Simulation summary

According to rVV10, Nb substituting for W in WMoS4 (P-3m1) (1 in 6) (remark: doubtful) has a M_tot per cell of 0.196 Bohr magnetons and a largest atomic spin magnetic moment of 0.029 Bohr magnetons.
At the DFT-PBE level, a neutral missing germanium atom in pyrite-type GeO2 (24 atoms per supercell) shows a M_tot per cell of 4 Bohr magnetons and a largest atomic spin magnetic moment of 0.359 Bohr magnetons.
According to AM05, nitrogen incorporated on the oxygen sublattice in Zn4SO3 (P-43m) (1 out of 12) (remark: doubtful: the moment doesn't fit the electron count, so bands are partly filled on this k-mesh) has a M_tot per cell of 0.647 Bohr magnetons and a largest atomic spin magnetic moment of 0.194 Bohr magnetons.
According to DFT-PBEsol, arsenic incorporated on the selenium sublattice (site 1 of 2) in ordered GeS0.5Se1.5 (C2) (with 16.7% arsenic) (remark: doubtful: this method may have relaxed the cell to another structure than the given one) has a M_tot per cell of 0.000 Bohr magnetons and a largest atomic spin magnetic moment of 0.000 Bohr magnetons.